Relaxed structures from a DFT study of an O vacancy near the interface of amorphous Al2O3 on bixbyite In2O3(001)

They can include metastable forms and reference structures, such as a clean host or a free molecule. Learned potentials proposed many of the starting structures, and made any amorphous part.

A periodic cell (Al44In48O137), relaxed in r2SCAN:
229
Lattice="10.1571 0 0 0 10.1571 0 0 0 26.5713" pbc="T T T"
O 6.946 1.248 0.002
O 9.588 3.224 0.073
O 6.575 4.044 0.135
O 2.014 4.547 0.186
O 3.872 9.434 0.331
In 0.158 5.025 0.929
In 2.657 7.75 0.93
In 7.574 7.727 1.127
In 0.199 9.8 1.083
In 2.69 2.796 1.195
In 5.259 5.396 1.153
In 5.268 0.546 1.266
In 7.866 2.756 1.278
O 9.303 1.218 2.124
O 1.189 6.428 2.116
O 6.289 9.063 2.13
O 4.17 4.001 2.23
O 3.979 6.758 2.291
O 1.706 9.126 2.413
O 3.614 1.326 2.534
O 6.752 6.277 2.453
O 9.056 8.625 2.459
O 1.252 3.66 2.594
O 6.466 1.679 2.676
In 7.804 0.07 3.341
In 2.632 5.214 3.298
In 5.509 7.688 3.648
In 10.005 2.583 3.705
In 0.455 7.723 3.653
In 4.88 2.645 3.772
In 7.798 5.101 3.919
In 2.665 0.104 3.985
O 3.999 8.668 4.742
O 1.362 1.66 4.832
O 6.425 3.615 4.841
O 9.088 6.731 4.771
O 6.776 9.124 4.85
O 8.744 1.195 4.891
O 3.625 4.103 4.901
O 1.718 6.32 4.864
O 9.218 3.963 5.203
O 6.333 6.358 5.18
O 1.245 9.07 5.208
O 4.083 1.282 5.28
In 0.154 0.442 6.239
In 7.771 2.648 6.227
In 2.687 2.665 6.237
In 5.227 4.862 6.225
In 0.144 5.536 6.201
In 2.67 7.735 6.208
In 7.745 7.703 6.185
In 5.228 9.916 6.198
O 6.329 1.315 7.182
O 1.258 4.011 7.204
O 4.105 6.404 7.189
O 9.171 9.065 7.171
O 8.734 6.312 7.545
O 3.636 9.17 7.54
O 1.712 1.246 7.585
O 9.113 1.689 7.649
O 6.805 4.086 7.562
O 1.335 6.778 7.637
O 6.41 8.696 7.611
O 4.025 3.633 7.671
In 7.743 0.121 8.396
In 2.683 5.215 8.429
In 4.861 7.764 8.748
In 0.492 2.676 8.766
In 5.578 2.677 8.774
In 9.95 7.752 8.752
In 2.683 0.142 9.105
In 7.767 5.223 9.093
O 6.419 6.809 9.843
O 6.798 1.26 9.942
O 4.015 1.721 9.934
O 9.12 3.648 9.878
O 1.327 8.737 9.884
O 8.724 9.191 9.936
O 1.713 4.11 9.986
O 3.633 6.363 9.966
O 6.366 4.049 10.313
O 9.193 6.418 10.332
O 4.093 9.137 10.317
O 1.256 1.347 10.359
In 5.197 0.524 11.324
In 2.678 2.675 11.348
In 7.792 2.702 11.28
In 0.145 4.872 11.307
In 5.256 5.603 11.287
In 2.682 7.81 11.298
In 7.731 7.781 11.283
In 0.118 9.982 11.3
O 4.134 4.039 12.179
O 6.286 9.131 12.234
O 1.236 6.427 12.345
O 9.19 1.369 12.38
O 6.424 1.815 12.629
O 6.807 6.365 12.621
O 9.099 8.759 12.649
O 8.761 4.118 12.659
O 4.031 6.881 12.691
O 1.687 9.191 12.662
O 1.37 3.651 12.77
O 3.623 1.318 12.855
In 7.683 0.14 13.421
In 2.735 5.279 13.395
In 4.933 2.77 13.839
In 0.413 7.744 13.81
In 9.99 2.745 13.935
In 5.509 7.766 13.935
In 7.891 5.328 14.17
In 2.547 0.091 14.278
O 3.888 4.324 14.836
O 8.937 6.997 14.906
O 6.978 8.986 14.877
O 4.154 9.088 15.013
O 1.075 1.451 15.111
O 6.734 3.603 15.073
O 8.686 1.148 15.2
O 5.8 1.294 15.188
O 2.12 6.32 15.246
O 6.123 6.186 15.276
O 9.371 4.186 15.379
O 1.108 8.941 15.441
Al 7.262 2.032 15.783
Al 7.997 8.1 15.939
Al 4.765 0.211 16.073
Al 10.14 0.208 16.107
Al 6.01 4.751 16.241
O 3.343 1.222 16.325
Al 3.099 4.992 16.3
O 1.647 3.932 16.458
Al 1.719 7.37 16.663
Al 1.909 2.141 16.772
Al 0.088 4.811 16.765
O 9.127 9.088 16.921
O 4.641 4.112 17.165
O 0.185 6.541 17.254
O 7.046 7.65 17.349
O 7.468 4.899 17.374
O 7.334 2.111 17.549
O 5.644 9.998 17.523
O 0.604 1.128 17.555
O 3.038 6.266 17.596
O 1.441 8.59 17.99
Al 9.844 8.143 18.34
Al 8.019 3.52 18.421
O 9.791 3.997 18.386
Al 7.465 6.329 18.387
O 2.416 2.832 18.539
Al 5.871 8.444 18.475
Al 4.143 3.24 18.605
Al 6.53 0.883 18.706
O 4.187 8.236 18.947
O 5.945 6.514 19.231
Al 0.725 0.729 19.291
Al 3.794 6.431 19.301
Al 2.579 8.777 19.299
O 5 1.837 19.386
O 8.772 6.984 19.427
Al 1.091 3.607 19.489
O 6.829 9.44 19.57
O 9.73 9.531 19.63
O 6.901 3.938 19.701
O 4.197 4.598 19.717
O 2.422 0.299 19.783
O 7.699 1.472 20.028
O 2.188 7.271 20.11
O 0.267 2.194 20.215
O 1.815 4.739 20.647
Al 5.898 5.3 20.604
Al 8.215 9.886 20.664
Al 3.932 1.023 20.779
Al 6.496 2.584 20.915
O 4.379 6.371 21.198
Al 8.497 6.849 21.239
Al 1.549 6.339 21.448
O 3.088 2.442 21.537
Al 3.622 4.231 21.503
O 5.555 1.226 21.738
Al 9.316 2.308 21.65
O 7.26 5.731 21.679
O 5.44 3.943 21.783
O 7.848 8.43 21.801
O 3.727 9.505 21.772
O 9.141 0.571 22.047
O 9.996 6.196 21.953
O 7.786 3.007 22.082
Al 4 7.746 22.22
O 0.222 3.419 22.581
O 2.353 7.322 22.748
Al 1.898 2.818 22.942
O 1.465 0.957 22.96
Al 6.91 4.244 23.079
O 2.824 4.468 23.093
Al 2.916 0.002 23.194
Al 10.134 0.085 23.423
Al 9.947 5.002 23.369
Al 6.925 8.343 23.365
Al 5.708 1.201 23.486
O 5.209 7.789 23.522
O 0.104 8.573 23.935
O 6.88 10.055 24.026
O 4.08 0.934 24.118
O 8.42 4.703 24.129
O 6.108 5.42 24.129
O 6.167 2.741 24.166
O 7.946 7.396 24.416
O 0.882 5.849 24.5
Al 1.744 7.649 24.486
O 2.513 9.299 24.623
O 1.676 3.03 24.711
O 9.468 1.063 24.809
Al 4.861 6.391 24.894
Al 2.455 4.799 25.017
Al 7.483 5.808 25.241
O 3.148 6.769 25.325
Al 7.899 0.395 25.428
Al 9.435 7.804 25.382
Al 0.443 2.216 25.645
O 4.248 4.607 25.565
Al 3.216 0.439 25.746
Al 5.356 3.218 25.653
O 6.052 6.764 26.264
O 0.88 8.039 26.295
O 8.597 9.162 26.315
O 4.234 1.967 26.442
O 8.804 6.349 26.502
O 1.575 1.107 26.565

A periodic cell (Al44In48O137, charge +1, net moment 1 μB), relaxed in r2SCAN:
229
Lattice="10.1571 0 0 0 10.1571 0 0 0 26.5713" pbc="T T T"
O 1.558 1.096 0.001
O 9.585 3.229 0.082
O 6.535 3.946 0.212
O 2.05 4.533 0.175
O 3.863 9.42 0.332
In 0.202 5.071 0.821
In 2.67 7.737 0.925
In 7.577 7.709 1.131
In 0.206 9.782 1.07
In 7.853 2.607 1.157
In 2.674 2.776 1.197
In 5.258 5.365 1.161
In 5.245 0.52 1.274
O 9.287 1.225 2.114
O 1.182 6.423 2.106
O 6.285 9.039 2.138
O 4.134 3.996 2.24
O 3.997 6.748 2.295
O 1.707 9.123 2.412
O 3.614 1.316 2.539
O 6.794 6.22 2.471
O 9.053 8.63 2.457
O 1.206 3.665 2.568
O 6.48 1.686 2.651
In 2.61 5.206 3.301
In 7.798 0.062 3.353
In 10.028 2.556 3.708
In 0.46 7.733 3.651
In 5.488 7.701 3.655
In 4.874 2.65 3.767
In 2.664 0.1 3.994
In 7.724 5.222 4.082
O 3.986 8.676 4.748
O 1.372 1.66 4.836
O 6.416 3.644 4.822
O 9.074 6.785 4.796
O 8.747 1.211 4.88
O 3.615 4.107 4.903
O 1.702 6.33 4.856
O 6.763 9.138 4.856
O 9.191 4.002 5.107
O 6.287 6.407 5.226
O 1.234 9.078 5.208
O 4.087 1.296 5.276
In 7.757 2.656 6.219
In 0.139 5.555 6.207
In 2.657 7.747 6.221
In 7.736 7.754 6.23
In 5.213 9.932 6.218
In 0.157 0.451 6.256
In 2.684 2.671 6.252
In 5.189 4.869 6.252
O 6.325 1.336 7.176
O 1.233 4.018 7.185
O 4.083 6.417 7.197
O 9.169 9.088 7.188
O 6.798 4.103 7.54
O 8.722 6.32 7.535
O 3.624 9.183 7.541
O 1.707 1.258 7.588
O 9.107 1.716 7.628
O 1.319 6.788 7.635
O 6.397 8.727 7.628
O 4.01 3.644 7.68
In 7.741 0.149 8.416
In 2.664 5.231 8.444
In 0.483 2.688 8.776
In 5.569 2.689 8.787
In 4.85 7.777 8.765
In 9.945 7.763 8.772
In 2.675 0.153 9.119
In 7.758 5.233 9.096
O 6.414 6.82 9.839
O 6.791 1.278 9.942
O 4.008 1.729 9.932
O 9.109 3.66 9.873
O 1.325 8.746 9.886
O 8.72 9.204 9.939
O 1.7 4.117 9.98
O 3.624 6.374 9.968
O 6.359 4.061 10.302
O 9.187 6.425 10.326
O 4.087 9.147 10.319
O 1.248 1.357 10.358
In 5.188 0.534 11.336
In 7.788 2.716 11.289
In 0.138 4.882 11.314
In 5.252 5.612 11.294
In 2.677 7.821 11.31
In 7.724 7.791 11.291
In 0.115 9.993 11.313
In 2.674 2.682 11.355
O 4.13 4.046 12.175
O 6.282 9.14 12.234
O 1.232 6.436 12.344
O 9.184 1.38 12.38
O 6.418 1.826 12.625
O 6.806 6.37 12.618
O 8.758 4.128 12.658
O 4.03 6.888 12.691
O 9.096 8.766 12.651
O 1.684 9.202 12.663
O 1.364 3.66 12.765
O 3.622 1.324 12.852
In 7.677 0.149 13.428
In 2.733 5.285 13.398
In 4.933 2.775 13.845
In 0.411 7.751 13.815
In 9.991 2.75 13.94
In 5.507 7.769 13.942
In 7.892 5.335 14.174
In 2.55 0.096 14.283
O 3.889 4.327 14.833
O 8.938 7.002 14.908
O 6.978 8.989 14.878
O 4.155 9.092 15.014
O 1.078 1.457 15.109
O 6.739 3.607 15.073
O 8.69 1.152 15.2
O 5.81 1.295 15.182
O 2.126 6.324 15.245
O 6.125 6.188 15.275
O 9.377 4.194 15.379
O 1.112 8.946 15.441
Al 7.268 2.038 15.785
Al 7.999 8.106 15.94
Al 4.773 0.216 16.07
Al 10.144 0.212 16.107
Al 6.016 4.753 16.242
O 3.351 1.23 16.317
Al 3.106 4.995 16.3
O 1.655 3.936 16.461
Al 1.731 7.374 16.661
Al 1.915 2.145 16.768
Al 0.097 4.817 16.765
O 9.131 9.09 16.921
O 4.647 4.112 17.162
O 0.196 6.547 17.254
O 7.045 7.653 17.349
O 7.472 4.902 17.375
O 5.65 10.008 17.522
O 0.613 1.129 17.552
O 7.345 2.116 17.551
O 3.052 6.27 17.594
O 1.452 8.594 17.988
Al 9.855 8.139 18.332
Al 8.03 3.526 18.42
O 9.802 4.001 18.388
Al 7.464 6.332 18.384
O 2.426 2.829 18.54
Al 5.878 8.457 18.468
Al 4.151 3.237 18.6
Al 6.544 0.888 18.704
O 4.201 8.238 18.952
O 5.948 6.508 19.236
Al 0.738 0.725 19.285
Al 3.82 6.429 19.293
Al 2.591 8.775 19.294
O 5.016 1.842 19.39
O 8.778 6.976 19.422
Al 1.101 3.604 19.487
O 6.84 9.444 19.565
O 9.744 9.525 19.628
O 6.917 3.937 19.709
O 4.208 4.591 19.718
O 2.436 0.295 19.785
O 7.716 1.472 20.035
O 2.203 7.27 20.11
O 0.279 2.189 20.214
Al 5.907 5.291 20.605
O 1.825 4.73 20.66
Al 8.229 9.878 20.653
Al 3.937 1.022 20.771
Al 6.499 2.578 20.911
O 4.384 6.353 21.206
Al 8.505 6.836 21.226
Al 1.553 6.338 21.433
O 3.094 2.436 21.542
Al 3.627 4.23 21.502
Al 9.311 2.298 21.632
O 5.555 1.221 21.735
O 7.265 5.727 21.692
O 5.447 3.937 21.791
O 7.858 8.417 21.786
O 3.737 9.491 21.777
O 9.149 0.561 22.044
O 10.004 6.19 21.953
O 7.786 2.993 22.092
Al 4.002 7.732 22.215
O 0.223 3.403 22.579
O 2.357 7.3 22.752
Al 1.9 2.804 22.935
O 1.475 0.948 22.97
Al 6.914 4.234 23.074
O 2.837 4.45 23.11
Al 2.928 10.15 23.191
Al 6.923 8.325 23.329
Al 10.143 0.078 23.412
Al 9.959 4.989 23.357
Al 5.713 1.194 23.477
O 5.212 7.766 23.525
O 0.119 8.567 23.935
O 6.879 10.031 23.99
O 4.088 0.925 24.124
O 8.434 4.7 24.131
O 6.122 5.407 24.141
O 6.174 2.725 24.182
O 7.953 7.411 24.408
O 0.883 5.833 24.518
Al 1.76 7.638 24.48
O 2.52 9.289 24.623
O 1.669 3.018 24.714
O 9.46 1.045 24.813
Al 4.872 6.383 24.895
Al 2.474 4.778 24.995
Al 7.505 5.833 25.201
O 3.16 6.763 25.335
Al 7.895 0.331 25.386
Al 9.452 7.8 25.368
Al 0.433 2.203 25.637
O 4.265 4.601 25.572
Al 3.216 0.426 25.739
Al 5.335 3.191 25.654
O 6.078 6.73 26.282
O 0.886 8.018 26.299
O 8.61 9.136 26.317
O 4.215 1.947 26.45
O 6.91 1.141 26.534
O 8.81 6.338 26.492

A periodic cell (Al44In48O137, charge +2), relaxed in r2SCAN:
229
Lattice="10.1571 0 0 0 10.1571 0 0 0 26.5713" pbc="T T T"
O 1.54 1.085 0.019
O 9.603 3.268 0.101
O 2.11 4.493 0.174
O 6.531 3.893 0.253
O 3.863 9.415 0.334
In 0.277 5.216 0.549
In 2.693 7.733 0.925
In 7.864 2.514 1.045
In 7.571 7.708 1.137
In 0.211 9.772 1.062
In 2.664 2.744 1.225
In 5.268 5.345 1.169
In 5.238 0.509 1.279
O 9.281 1.255 2.101
O 1.181 6.398 2.068
O 6.283 9.028 2.148
O 4.134 3.986 2.243
O 4.021 6.741 2.303
O 9.056 8.645 2.45
O 1.711 9.116 2.404
O 6.858 6.16 2.472
O 3.636 1.295 2.553
O 6.514 1.707 2.617
O 1.237 3.619 2.597
In 2.594 5.184 3.292
In 7.798 0.07 3.36
In 0.47 7.724 3.633
In 10.086 2.512 3.723
In 5.473 7.715 3.665
In 4.884 2.655 3.767
In 2.677 0.088 4.008
In 7.68 5.304 4.191
O 6.428 3.667 4.799
O 1.696 6.331 4.834
O 9.069 6.822 4.803
O 3.982 8.681 4.758
O 8.767 1.221 4.869
O 1.401 1.631 4.863
O 3.622 4.106 4.906
O 6.762 9.154 4.858
O 9.187 4.026 4.984
O 1.226 9.069 5.2
O 4.108 1.307 5.274
O 6.244 6.453 5.258
In 7.757 2.659 6.207
In 0.143 5.564 6.198
In 2.651 7.75 6.23
In 5.21 9.944 6.24
In 0.173 0.444 6.279
In 2.697 2.67 6.268
In 5.167 4.874 6.271
In 7.736 7.792 6.259
O 6.333 1.351 7.171
O 1.217 4.017 7.16
O 4.068 6.424 7.202
O 9.173 9.101 7.201
O 6.801 4.114 7.512
O 8.716 6.317 7.513
O 3.618 9.19 7.541
O 1.712 1.265 7.598
O 9.112 1.733 7.606
O 1.308 6.79 7.626
O 6.393 8.748 7.64
O 4.005 3.652 7.689
In 7.745 0.168 8.432
In 2.653 5.241 8.455
In 0.481 2.694 8.784
In 5.568 2.695 8.796
In 4.844 7.786 8.78
In 9.948 7.766 8.787
In 2.674 0.158 9.135
In 7.757 5.239 9.094
O 6.415 6.825 9.831
O 6.789 1.29 9.941
O 4.006 1.734 9.932
O 9.101 3.664 9.866
O 1.326 8.75 9.886
O 8.722 9.209 9.94
O 1.692 4.12 9.971
O 3.62 6.382 9.969
O 6.356 4.07 10.288
O 9.184 6.428 10.316
O 4.086 9.153 10.323
O 1.243 1.363 10.358
In 5.183 0.54 11.348
In 7.786 2.726 11.296
In 0.134 4.888 11.32
In 5.25 5.617 11.299
In 2.675 7.826 11.321
In 7.721 7.797 11.297
In 0.114 10.001 11.325
In 2.672 2.686 11.361
O 4.128 4.05 12.171
O 6.282 9.146 12.234
O 1.229 6.442 12.343
O 9.179 1.386 12.381
O 6.414 1.834 12.623
O 6.806 6.371 12.614
O 8.756 4.135 12.656
O 4.03 6.891 12.691
O 9.094 8.769 12.652
O 1.682 9.208 12.665
O 1.36 3.666 12.76
O 3.62 1.328 12.851
In 7.673 0.154 13.435
In 2.73 5.289 13.401
In 0.408 7.754 13.82
In 4.932 2.779 13.851
In 9.99 2.754 13.944
In 5.505 7.772 13.947
In 7.891 5.338 14.177
In 2.549 0.1 14.288
O 3.888 4.331 14.832
O 8.936 7.005 14.91
O 6.975 8.99 14.881
O 4.154 9.095 15.014
O 1.077 1.46 15.109
O 6.739 3.61 15.075
O 8.691 1.155 15.201
O 5.816 1.296 15.178
O 2.127 6.327 15.246
O 6.126 6.192 15.275
O 9.377 4.197 15.38
O 1.112 8.948 15.444
Al 7.27 2.042 15.787
Al 7.996 8.108 15.944
Al 4.775 0.22 16.068
Al 10.142 0.214 16.108
Al 6.016 4.758 16.242
O 3.355 1.237 16.312
Al 3.106 4.998 16.301
O 1.655 3.938 16.464
Al 1.732 7.379 16.661
Al 1.915 2.147 16.765
Al 0.098 4.821 16.765
O 9.13 9.091 16.924
O 4.647 4.117 17.162
O 0.197 6.55 17.256
O 7.47 4.905 17.378
O 7.042 7.655 17.354
O 5.647 10.015 17.524
O 0.616 1.13 17.552
O 7.348 2.119 17.555
O 3.053 6.272 17.598
O 1.455 8.593 17.994
Al 9.857 8.137 18.331
Al 8.033 3.533 18.418
O 9.804 4.005 18.391
Al 7.461 6.334 18.389
O 2.428 2.827 18.542
Al 5.877 8.466 18.466
Al 4.153 3.237 18.595
Al 6.549 0.893 18.702
O 4.205 8.236 18.962
O 5.946 6.505 19.248
Al 0.742 0.722 19.281
Al 3.83 6.426 19.288
Al 2.594 8.773 19.297
O 5.023 1.849 19.393
O 8.781 6.968 19.427
Al 1.102 3.602 19.484
O 6.841 9.449 19.564
O 9.748 9.522 19.63
O 6.924 3.936 19.716
O 4.209 4.587 19.718
O 2.44 0.295 19.789
O 7.725 1.472 20.046
O 2.209 7.276 20.13
O 0.283 2.186 20.215
Al 5.907 5.282 20.605
Al 8.233 9.872 20.645
O 1.822 4.724 20.672
Al 3.93 1.022 20.763
Al 6.492 2.573 20.907
O 4.375 6.332 21.221
Al 8.506 6.824 21.226
Al 1.545 6.333 21.433
O 3.091 2.435 21.544
Al 3.624 4.234 21.5
Al 9.292 2.289 21.613
O 5.543 1.216 21.731
O 7.263 5.721 21.704
O 5.443 3.931 21.796
O 7.857 8.407 21.773
O 3.729 9.475 21.786
O 9.145 0.555 22.047
O 10.003 6.182 21.98
O 7.776 2.986 22.102
Al 3.981 7.717 22.214
O 0.212 3.382 22.588
O 2.346 7.269 22.781
Al 1.893 2.786 22.924
O 1.479 0.937 22.972
Al 6.905 4.235 23.066
O 2.837 4.433 23.123
Al 2.931 10.141 23.196
Al 6.899 8.324 23.294
Al 10.145 0.082 23.403
Al 9.957 4.965 23.361
Al 5.705 1.198 23.466
O 5.193 7.762 23.53
O 0.122 8.57 23.936
O 6.87 10.025 23.956
O 4.089 0.918 24.132
O 8.429 4.705 24.14
O 6.117 5.415 24.136
O 6.174 2.72 24.193
O 7.935 7.44 24.396
Al 1.764 7.635 24.5
O 0.868 5.773 24.59
O 2.514 9.287 24.637
O 1.676 2.989 24.718
O 9.453 1.045 24.821
Al 4.869 6.389 24.895
Al 2.511 4.724 24.98
Al 7.497 5.862 25.167
Al 7.884 0.302 25.344
Al 9.431 7.832 25.346
O 3.162 6.761 25.365
Al 0.429 2.202 25.646
O 4.291 4.597 25.574
Al 3.22 0.424 25.737
Al 5.331 3.169 25.662
O 6.085 6.716 26.296
O 0.872 7.972 26.296
O 8.61 9.144 26.321
O 6.871 1.081 26.489
O 4.202 1.937 26.461
O 8.784 6.366 26.466

A periodic cell (Al44In48O137, charge +2), relaxed in HSE06:
229
Lattice="10.1571 0 0 0 10.1571 0 0 0 26.5713" pbc="T T T"
O 1.522 1.099 0.049
O 9.588 3.293 0.086
O 2.071 4.373 0.118
O 6.472 3.884 0.266
O 3.861 9.468 0.343
In 0.317 5.281 0.43
In 2.733 7.758 0.923
In 7.859 2.527 1.015
In 7.59 7.723 1.147
In 0.213 9.792 1.081
In 5.322 5.369 1.234
In 5.253 0.529 1.271
In 2.672 2.733 1.264
O 1.218 6.383 2.029
O 9.279 1.285 2.107
O 6.299 9.04 2.148
O 4.145 4.008 2.246
O 4.055 6.763 2.323
O 1.718 9.118 2.4
O 6.907 6.173 2.485
O 9.073 8.664 2.455
O 3.663 1.299 2.569
O 6.521 1.72 2.606
O 1.301 3.589 2.659
In 2.604 5.187 3.295
In 7.806 0.097 3.359
In 0.492 7.717 3.614
In 10.101 2.52 3.737
In 5.489 7.747 3.679
In 4.896 2.668 3.771
In 2.688 0.096 4.015
In 7.696 5.32 4.214
O 6.442 3.681 4.8
O 1.706 6.341 4.822
O 9.09 6.833 4.805
O 3.995 8.703 4.767
O 8.778 1.235 4.87
O 1.408 1.625 4.877
O 3.643 4.114 4.913
O 6.776 9.173 4.857
O 9.195 4.038 4.984
O 1.24 9.071 5.192
O 4.121 1.321 5.279
O 6.257 6.47 5.257
In 7.765 2.667 6.21
In 0.157 5.578 6.198
In 2.66 7.762 6.227
In 5.219 9.96 6.245
In 0.186 0.448 6.279
In 2.708 2.681 6.269
In 5.176 4.886 6.272
In 7.753 7.811 6.258
O 6.347 1.362 7.173
O 1.23 4.031 7.158
O 4.073 6.433 7.198
O 9.185 9.113 7.202
O 6.808 4.124 7.508
O 8.726 6.331 7.51
O 3.63 9.198 7.543
O 1.72 1.277 7.601
O 9.123 1.741 7.601
O 1.317 6.8 7.619
O 6.403 8.763 7.634
O 4.016 3.665 7.689
In 7.756 0.181 8.431
In 2.663 5.252 8.452
In 0.488 2.706 8.78
In 5.577 2.708 8.795
In 4.852 7.797 8.775
In 9.957 7.776 8.784
In 2.681 0.168 9.134
In 7.766 5.249 9.089
O 6.419 6.831 9.823
O 6.797 1.306 9.933
O 4.016 1.741 9.932
O 9.11 3.675 9.865
O 1.333 8.76 9.884
O 8.731 9.216 9.929
O 1.696 4.132 9.964
O 3.628 6.397 9.961
O 6.367 4.082 10.28
O 9.192 6.436 10.306
O 4.088 9.164 10.318
O 1.252 1.374 10.353
In 5.191 0.55 11.339
In 7.789 2.737 11.292
In 0.141 4.898 11.315
In 5.255 5.624 11.289
In 2.682 7.836 11.318
In 7.724 7.806 11.284
In 0.119 10.013 11.314
In 2.68 2.699 11.355
O 4.13 4.063 12.167
O 6.295 9.161 12.217
O 9.179 1.394 12.375
O 1.237 6.449 12.351
O 6.417 1.839 12.614
O 8.765 4.144 12.645
O 6.807 6.38 12.598
O 9.097 8.783 12.63
O 4.034 6.896 12.683
O 1.681 9.216 12.655
O 3.622 1.34 12.843
O 1.365 3.677 12.75
In 7.678 0.158 13.425
In 2.741 5.297 13.403
In 4.931 2.776 13.843
In 0.397 7.771 13.801
In 9.999 2.756 13.929
In 5.514 7.775 13.93
In 7.891 5.337 14.164
In 2.552 0.098 14.278
O 3.897 4.331 14.828
O 8.934 7.003 14.881
O 6.983 8.983 14.86
O 4.169 9.11 14.98
O 1.068 1.446 15.09
O 6.737 3.612 15.067
O 8.684 1.15 15.192
O 5.815 1.306 15.178
O 6.142 6.194 15.26
O 2.14 6.306 15.259
O 9.372 4.185 15.362
O 1.113 8.935 15.429
Al 7.272 2.045 15.782
Al 7.989 8.091 15.928
Al 4.777 0.221 16.053
Al 10.142 0.198 16.092
Al 6.003 4.758 16.224
O 3.346 1.226 16.281
Al 3.097 4.984 16.301
O 1.647 3.919 16.451
Al 1.715 7.344 16.668
Al 1.912 2.13 16.75
Al 0.088 4.8 16.751
O 9.129 9.073 16.904
O 4.64 4.116 17.155
O 0.174 6.529 17.24
O 7.451 4.906 17.376
O 7.038 7.655 17.353
O 0.623 1.105 17.536
O 5.632 10.014 17.52
O 7.343 2.115 17.553
O 3.027 6.247 17.614
O 1.439 8.556 18.001
Al 9.838 8.127 18.32
Al 8.014 3.535 18.409
O 9.788 3.988 18.373
Al 7.449 6.332 18.388
O 2.422 2.814 18.525
Al 5.865 8.464 18.461
Al 4.144 3.234 18.586
Al 6.538 0.895 18.699
O 4.191 8.219 18.949
Al 0.735 0.706 19.266
Al 3.813 6.416 19.296
O 5.941 6.505 19.252
Al 2.581 8.752 19.3
O 5.015 1.846 19.387
O 8.773 6.959 19.426
Al 1.089 3.586 19.462
O 6.828 9.455 19.555
O 9.731 9.517 19.613
O 6.912 3.929 19.714
O 4.202 4.582 19.709
O 2.433 0.275 19.774
O 7.717 1.472 20.056
O 0.267 2.171 20.193
O 2.214 7.277 20.17
O 1.806 4.719 20.637
Al 5.895 5.279 20.604
Al 8.223 9.857 20.637
Al 3.917 1.007 20.751
Al 6.465 2.574 20.906
O 4.359 6.321 21.218
Al 8.504 6.812 21.228
O 3.073 2.422 21.502
Al 3.604 4.214 21.471
Al 1.559 6.307 21.462
Al 9.24 2.266 21.572
O 5.519 1.218 21.727
O 7.259 5.708 21.697
O 5.42 3.933 21.792
O 7.841 8.395 21.765
O 3.718 9.466 21.786
O 9.126 0.539 22.038
O 10.008 6.173 21.989
O 7.742 2.976 22.106
Al 3.969 7.708 22.214
O 0.167 3.362 22.55
Al 1.841 2.747 22.846
O 2.355 7.248 22.829
O 1.469 0.906 22.897
Al 6.892 4.246 23.065
O 2.759 4.405 23.062
Al 2.928 10.145 23.193
Al 6.878 8.34 23.287
Al 10.143 0.078 23.388
Al 9.953 4.939 23.351
Al 5.696 1.216 23.462
O 5.183 7.763 23.522
O 0.123 8.568 23.932
O 6.861 10.042 23.948
O 4.084 0.926 24.126
O 8.42 4.733 24.131
O 6.114 5.435 24.139
O 6.156 2.736 24.195
O 7.918 7.484 24.401
Al 1.788 7.666 24.548
O 1.659 2.902 24.649
O 0.89 5.69 24.612
O 2.477 9.341 24.651
O 9.458 1.042 24.813
Al 2.466 4.586 24.921
Al 4.843 6.38 24.918
Al 7.49 5.901 25.15
Al 7.885 0.309 25.332
Al 9.419 7.872 25.343
O 4.227 4.608 25.46
O 3.195 6.88 25.466
Al 5.29 3.207 25.643
Al 3.214 0.462 25.738
Al 0.422 2.205 25.659
O 6.085 6.697 26.313
O 0.86 7.952 26.285
O 8.617 9.169 26.334
O 8.78 6.395 26.447
O 6.88 1.082 26.486
O 4.187 1.965 26.456
